Simulation summary

[HSE06] 4H-silicon carbide, pair made of the Si vacancy and the O interstitial (V_Si–O_i), on the hexagonal site of Si, net spin 0 μB at charge 0 and 1 μB at charge -1 (remark: the same atoms are lower as another defect; the spin is unsure; may be a broken-symmetry spin state; other motions may carry the capture; such barriers missed their lab check, and real ones can be far lower): Marcus capture barrier (electron capture at charge 0) = 0.22 eV
[r2SCAN] interstitial O near the interface of Al2O3 on GaN(0001), 0.0 Å into the GaN from interface 2, the N face, (000-1), of GaN against Al2O3, bonded to 3 Ga at charge +2, bonded to 3 Al at charge -2 (remark: one site in one model; shallow levels aren't counted; includes a wider rearrangement of the stack; the defect moves or rebonds away from this site; its depth differs with its charge): stable charge with the Fermi level at the VBM of GaN = 2 e, stable charge with the Fermi level at the CBM of GaN = -2 e